Q: What does SevenNet-l3i5 (machine-learned potential) give for the potassium yttrium niobium oxide KYNb$_{2}$O$_{6}$ [I-42m, No. 121]?
A: The ΔE$_{f}$ is -2.56 eV per atom.

Task: estimate the PET-MAD-S 1.6 (machine-learned potential) result for NbV$_{2}$Sn intermetallic [Ama2, No. 40] (remark: without LO-TO splitting).
Answer: highest phonon wavenumber at q = 0 (without LO–TO splitting) 249 cm-1

Q: What does MACE-MPA-0 (machine-learned potential) give for antiperovskite Ti$_{3}$AlN (+3.6% uniaxial deformation along [001])?
A: The strain-induced change in total energy is 10.38 meV atom⁻¹ and the σ$_{uniaxial}$ (tensile > 0) is 6.496 GPa.

Task: estimate the LDA (VWN) result for IrAgCu$_{2}$Al$_{4}$ intermetallic [P3m1, No. 156] (+1.6% uniaxial deformation along [0001]).
Answer: average DOS within approximately ±0.2 eV of the Fermi level 0.236 states/eV per atom